Compound; Symmetry; Case; Method; Electron affinity [eV]
lithium azide (LiN3); C2/m; (010) surface, 11.5 Å film; PBEsol+D3(BJ); 1.90
CaSn₂Te₃; -; slab model of the (001) surface, about 13 Å thick ({110} on the underlying cubic axes); HLE16; 5.12
GeO₂; -; slab model of the (001) surface, about 10 Å thick; HSEsol; 5.16
hexagonal Li₂S(112̄0) slab; P6₃/mmc, no. 194; 5.8 Å film; DFT-r2SCAN; 1.68